Calculated properties

Task: estimate the r²SCAN+rVV10 result for CH<sub>4</sub> adsorbed on H-terminated Ge(111), with one H on each top Ge atom (coverage 0.80 × 10¹⁴ cm⁻², molecular state) (remark: not checked against measurements).
Answer: adsorption energy (negative if bound) -0.09 eV

Task: estimate the RPBE result for Ar in hcp Ru at the symmetric tilt grain boundary with boundary plane (10-11) and rotation axis [1-210] (one impurity atom per 0.66 nm²) (remark: only its sign in r2SCAN was checked against measurements).
Answer: Rice-Wang change in the work of separation per solute atom (negative if embrittling) (solute at its most stable site on either fracture surface) -8.13 eV

Q: What does r²SCAN with a full core hole give for an O atom (neighbours In at 2.04 Å (which has 5 O), In at 2.07 Å (5 O), In at 2.10 Å (5 O)) in a-In–Ga–Zn–O with cation ratio In:Ga:Zn = 10:1:1 (melt-quench model no. 4, without defects, 1 eV smearing, energy calibration from the experimental ZnO peak position) (remark: such values missed their lab check; a learned potential made the glass)?
A: The onset of the O K-edge absorption (where the cross-section reaches 0.25 Mb) is 531.33 eV, the centroid of the O K-edge absorption (over 528 to 548 eV) is 538.22 eV, the peak energy of the O K-edge absorption (1st of 3 peaks) is 533.4 eV, the peak energy of the O K-edge absorption (2nd of 3 peaks) is 536.0 eV and the peak energy of the O K-edge absorption (3rd of 3 peaks) is 543.3 eV.

Task: estimate the CCSD(T)//ωB97X-D3(BJ) result for the gas-phase proton-transfer reaction PtF<sub>6</sub> + H<sub>2</sub>O<sub>2</sub> → Pt(OOH)F<sub>5</sub> + HF (remark: the same calculation in ωB97M-V missed its lab check on activation energies; strong spin-orbit coupling is left out; its basis overbinds saddles with such heavy atoms, so the barrier is probably too low).
Answer: activation enthalpy at 298 K (from separated reactants, triplet path) -99.4 kJ/mol

Q: What does PBEsol on r²SCAN geometries give for scandium diffusing by the vacancy mechanism in orthorhombic dimolybdenum carbide in Pbcn, No. 60 (substituting for Mo, with an Mo vacancy partner, cell setting a < c < b, rich conditions bounded by the elemental phases or by spontaneous vacancy formation, other compounds neglected) (remark: the same calculation in r2SCAN missed its lab check; diffusion in real samples may be far faster)?
A: The activation energy of diffusion with equilibrium vacancies (Mo-rich) is 5.64 eV and the activation energy of diffusion with equilibrium vacancies (C-rich) is 5.34 eV.

Task: estimate the rev-vdW-DF2 result for the reaction Hf(N(CH3)2)2CpN* → Hf(N(CH3)2)2(Cp)* + N* on Hf/N-terminated HfN(100) (remark: this method missed its lab check; only an estimate, as no saddle converged).
Answer: activation barrier from the adsorbed reactant 2.26 eV

Q: What does hybrid DFT (HSE06) give for a chromium substitutional on aluminum in cubic ordered In<sub>0.25</sub>Al<sub>0.75</sub>P in P-43m, No. 215 (atomically ordered alloy)?
A: The distance from the Cr atom to its nearest neighbour, P (charge +1) is 2.34 Å, the displacement of the Cr atom from the lattice site (charge +1) is 0.01 Å, the distance from the Cr atom to its nearest neighbour, P (charge 0) is 2.39 Å, the displacement of the Cr atom from the lattice site (charge 0) is 0.02 Å, the distance from the Cr atom to its nearest neighbour, P (charge -1) is 2.44 Å and the displacement of the Cr atom from the lattice site (charge -1) is 0.00 Å.

Task: estimate the r²SCAN molecular dynamics result for the recoil ejection of Ru from the surface of pristine (110) facet of RuAl (kick along the outward normal to the Ru atom, which has 4 Ru-Ru and 6 Ru-Al bonds to the surface and is outermost, 1.00 nm² cell at 0 K, one trajectory after a recoil of 7.863 eV).
Answer: kinetic energy of the Ru along the normal (at 153.13 fs) 0.63 eV and kinetic energy of the Ru along the normal (at 203.77 fs) 0.38 eV

Task: estimate the r²SCAN+rVV10 result for a molybdenum interstitial defect in tetragonal ordered Mg<sub>0.5</sub>Zn<sub>0.5</sub>Se in P-4m2, No. 115 (atomically ordered alloy) (remark: the spin is unsure; a lower state may be missing).
Answer: local moment on the Mo atom (charge +2, in its PAW sphere) 1.65 μB, local moment on the Mo atom (charge +1, in its PAW sphere) 0.88 μB and local moment on the Mo atom (charge -1, in its PAW sphere) 2.40 μB

Q: What does r²SCAN + one-dimensional multiphonon theory with HSE06 coupling give for a titanium substitutional on hafnium next to a nitrogen interstitial defect in monoclinic hafnium oxide in P2<sub>1</sub>/c, No. 14 (N↑ − N↓ equivalent to 0 μB at q = +3 and 1 μB at q = +2, higher-lying local minimum at q = +2) (remark: it has rearranged away from the named sites; from an extrapolated curve; other routes probably dominate; depends on where the coupling is taken; such values missed their lab check badly, and real capture can be far faster)?
A: The direct multiphonon capture cross-section at 300 K (electron capture at charge +3) is 1.2e-17 cm².

Task: estimate the PBEsol ΔSCF on r²SCAN+rVV10 geometries result for a Cl atom (bonded to Si, and to Si of the surface) of intact adsorbed Si2Cl6 on bare Si<sub>0.5</sub>Ge<sub>0.5</sub>(100) slab with surface dimers buckled in a p(2 × 2) pattern (0.82 nm⁻² coverage) (remark: not checked against measurements; one random arrangement of the alloy; at best metastable, as a reacted form is lower).
Answer: core-level Cl 2p3/2 binding-energy shift (relative to Cl bonded to Si in gaseous Si2Cl6) -1.84 eV

Q: What does hybrid DFT (HSE06) give for a bismuth substitutional on selenium in antimonselite (antimony selenide) (4c Wyckoff site, 3 Sb neighbors at an average of 2.87 Å, chemical potentials referenced to the elemental phases (Δμ<sub>i</sub> = 0)) (remark: a lower state may be missing; not checked against measurements)?
A: The formation energy with Fermi level in mid gap is 1.19 eV, the most stable charge with Fermi level in mid gap is 1 e and the formation energy with Fermi level at valence band top (charge +1) is 0.46 eV.

Q: What does DFT (r2SCAN) give for a boron substitutional on gallium next to a lithium substitutional on gallium in gallium nitride (charge -1, C1 symmetry, local vibrational mode: the highest of 9) (remark: may lie within the host's longitudinal optical band)?
A: The share of the mode's kinetic energy (on the defect's B) is 0.47, the share of the mode's kinetic energy (on an N 1.60 Å from the defect's B) is 0.13, the share of the mode's kinetic energy (on an N 1.66 Å from the defect's B) is 0.08, the share of the mode's kinetic energy (on an N 1.67 Å from the defect's B) is 0.08, the share of the mode's kinetic energy (on an N 1.65 Å from the defect's B) is 0.07 and the angle of the motion from the c axis (for the defect's B) is 67 degrees.

Task: estimate the binary-encounter-Bethe (BEB) theory on Hartree-Fock orbitals with an ωB97M-V threshold result for gaseous InBr3(CO) (name: tribromo(carbonyl)indium) (remark: not checked against measurements).
Answer: electron-impact ionization rate coefficient (Maxwellian electrons, kT = 2 eV) 4.1e-16 m³/s and electron-impact ionization rate coefficient (Maxwellian electrons, kT = 3 eV) 3.7e-15 m³/s

Task: estimate the DFT (r2SCAN) result for a Zn atom (bonded to 4 O; to 5 O without the defect; 3.46 Å from the defect) at an O vacancy (charge 0; the missing O was bonded to 3 Ga; nearest metals Ga at 1.5 Å, Ga at 1.7 Å, Ga at 2.9 Å, Ga at 3.0 Å and Zn at 3.5 Å) in a-GaZnO (Ga:Zn = 5:1) (remark: such values missed their lab check; a learned potential made the glass).
Answer: quadrupole coupling C_Q of ⁶⁷Zn 39.8 MHz and field-gradient asymmetry η 0.45

Q: What does ωB97X-D3(BJ) give for the gas-phase ligand exchange Ti(CH3)2I2 + Al(CH3)3 → Ti(CH3)3I + Al(CH3)2I?
A: The reaction entropy at 298 K and 1 bar is 16.6 J/(mol K) and the zero-point contribution to the reaction enthalpy is -2.8 kJ/mol.

Q: What does RPBE ΔSCF on r²SCAN+rVV10 geometries give for a C atom (in CO; bonded to O, and to Co of the surface; one of 2 alike) of the adsorbed product of the step Co(C5H5)(CO)* → Co(C5H5)* + CO* (earlier: CoCp(CO)2 dissociates at its bond to CO) on adsorbate-free Co(0001) (1.19 nm⁻² coverage) (remark: its lab check passed, but had no case like this; the product may have lower forms)?
A: The core-level C 1s binding energy (from the Fermi level, calibrated to one measured line) is 285.61 eV.

Task: estimate the rev-vdW-DF2 result for a 6-atom Ni nanocluster on a bare rutile TiO<sub>2</sub>(110) support (no chemical reaction with the support) (remark: the same calculation in r2SCAN+rVV10 missed its lab check; depends on the slab's thickness).
Answer: energy of the heaped or upright form less the flat-lying form -0.37 eV

Task: estimate the ωB97M-V/C-PCM//B3LYP-D4 result for the aqueous oxidation of the Ge-Ge bond of GeH3-GeH3 (a cluster model of germanium) by H2O2 with NH3 (+3 explicit H2O, [preassociated etchant] = 1 M, one-step oxidation) (remark: this method missed its lab check; the change with temperature is unreliable; ωB97M-V's barriers for Ge and SiGe are far above those from measured etch rates).
Answer: log10 of the Eyring rate per bond in s⁻¹ (80 °C, 1 mol/L of preassociated etchant) -10.3

Task: estimate the DFT (r2SCAN) result for Al on Si's site next to N on O's site in alpha-quartz SiO2 in P3221 (in its lowest form at each charge) (remark: the supercell may bias an open shell's anisotropy; not checked against measurements).
Answer: lowest principal value of the elastic dipole (positive if it expands the crystal) (charge 0) 0.7 eV, middle principal value of the elastic dipole (positive if it expands the crystal) (charge 0) 2.8 eV and highest principal value of the elastic dipole (positive if it expands the crystal) (charge 0) 6.4 eV

Task: estimate the r²SCAN with HSE06 band edges result for a scandium substitutional on magnesium in cubic ordered Mg<sub>0.25</sub>Zn<sub>0.75</sub>Se in P-43m, No. 215 (atomically ordered alloy) (remark: a further charge may be stable; this method missed its lab check).
Answer: highest stable charge 1 e and lowest stable charge 0.00 e

Task: estimate the harmonic transition-state theory on rev-vdW-DF2 result for the surface reaction NH<sub>2</sub>(a) → NH(a) + H(a) on the Si termination of HfSi(210) (unit cell axes b < c < a) (remark: this method missed its lab check on barriers).
Answer: log10 of the forward rate constant in s⁻¹ (200 °C) 4.2, log10 of the forward rate constant in s⁻¹ (300 °C) 5.7, log10 of the forward rate constant in s⁻¹ (400 °C) 6.8 and log10 of the backward rate constant in s⁻¹ (300 °C, per site at unit coverages) 0.3

Q: What does rev-vdW-DF2 give for the reaction NiCpN* → Ni(Cp)* + N* on Al-terminated Ni2Al3(10-11) (remark: this method missed its lab check)?
A: The activation barrier from the adsorbed reactant is 0.46 eV.

Task: estimate the r²SCAN ΔSCF result for an O atom (neighbours Ga at 1.83 Å (which has 4 O), Zn at 1.89 Å (4 O), Zn at 1.90 Å (4 O)) in a-GaZnO (Ga:Zn = 1:1) (pristine, quenched model 3) (remark: not checked against measurements; a learned potential made the glass).
Answer: core-level O 1s binding-energy shift (relative to its element's mean in the defect-free film) -0.24 eV

Q: What does LAK with a full core hole on r²SCAN geometries give for an O atom (neighbours In at 2.05 Å (which has 5 O), In at 2.06 Å (5 O), In at 2.28 Å (6 O)) in a-In–Ga–Zn–O with cation ratio In:Ga:Zn = 3:1:1 (melt-quench model no. 5, without defects, 1 eV smearing, energy calibration from the experimental ZnO peak position) (remark: not checked against measurements; a learned potential made the glass)?
A: The peak cross-section of the O K-edge absorption (1st of 3 peaks) is 0.97 Mb, the peak cross-section of the O K-edge absorption (2nd of 3 peaks) is 0.57 Mb and the peak cross-section of the O K-edge absorption (3rd of 3 peaks) is 0.56 Mb.

Q: What does RPBE//r²SCAN+rVV10 give for the reaction OH* + H* → H2O(g) (recombinative desorption) at two neighbouring top atoms (In-OH and In-H) on H-terminated InN(0001) apart from the reaction site (75% H coverage of the top-layer atoms, lateral cell area 1.30 nm²) (remark: not checked against measurements; a structure isn't fully relaxed; its electronic state is in doubt; the surface rearranged as it relaxed)?
A: The reaction energy (to the adsorbed products, before desorption) is 0.18 eV and the desorption energy of the gaseous product is 0.49 eV.

Q: What does r²SCAN on r²SCAN+rVV10 geometries give for a C atom (in C2H5Zn; bonded to 2 H, C and Zn) of the adsorbed product of the step O-H* + ZnEt2 → O-ZnEt* + C2H6 on O-terminated TiN(111) (1 ML of O on the sites of the next N layer, with H on one third of the O atoms) (1.08 nm⁻² coverage) (remark: an idealized termination; the product may have lower forms)?
A: The Bader charge of C (ground state) is -0.30 e.

Task: estimate the ωB97M-V/C-PCM//B3LYP-D4 result for Ti-O bond breaking by HF<sub>2</sub>⁻(aq) in TiO<sub>2</sub> modeled as a Ti(OH)<sub>3</sub>-OTi(OH)<sub>3</sub> cluster (6 added explicit waters, c(etchant) = 1 mol/L, via initial addition of the new group to the metal) (remark: this method missed its lab check; a lower path may exist; the metal has fewer neighbors than in many solids, so may react far more easily than its film; the metal may hold too few waters; ωB97M-V's barriers on metals are below measured ones; forms with a further bridge, which can be much lower, were left out).
Answer: Gibbs energy barrier at 25 °C (largest rise from the reactants or any minimum reached first) 40.8 kJ/mol and log10 of the Eyring rate per bond in s⁻¹ (25 °C, 1 mol/L of etchant) 5.6

Q: What does r²SCAN+rVV10 on rev-vdW-DF2 geometries give for an ordered monolayer of the thiol C11H24OS (R-SH → RS* + ½ H2, R = 11-hydroxyundecyl) on bare Ni(111) substrate (remark: this kind of calculation missed its lab check)?
A: The packing density with the lowest energy per molecule (out of 3.85, 4.81 and 5.5) is 3.85 molecules/nm².

Q: What does r²SCAN+rVV10 give for (Sc, Ta) co-doped SrZrO<sub>3</sub> perovskite (1 Sc and 1 Ta on Zr sites per 8 f.u.) (lowest-energy configuration in the search, zero-stress geometry, symmetry P-1) (remark: not checked against measurements)?
A: The mean bond length of Sr is 2.679 Å, the shortest bond of Sr is 2.495 Å, the effective coordination number of Sr is 8, the largest displacement of Sr from its ideal site is 0.21 Å, the mean bond length of Zr is 2.093 Å and the shortest bond of Zr is 2.069 Å.

Task: estimate the HSE06 on r²SCAN geometries result for InGaZnO4 (R3m) with As on 11.1% of the Zn sites (1.4×10²¹ cm⁻³) (crystal with Ga and Zn in separate layers, periodic array of neutral dopants, at the undoped r2SCAN lattice, site symmetry 1, no spin-orbit coupling) (remark: not checked against measurements; another form is close in energy, and other methods may prefer it).
Answer: band velocity relative to the undoped band's (corrected for the array's band folding, at the Fermi surface) 0.97, spectral weight kept by the unfolded band (at the Fermi surface) 88 %, share of the band on As (at the Fermi surface) 1.5 % and share of the band on the replaced atom before doping (at the Fermi surface) 0.9 %

Task: estimate the optB86b-vdW on r²SCAN geometries result for Sc on Mo's site in MoSi2 in I4/mmm (remark: not checked against measurements; may not be converged with the cell's size).
Answer: solution energy (against bulk Sc and bulk Mo) 1.44 eV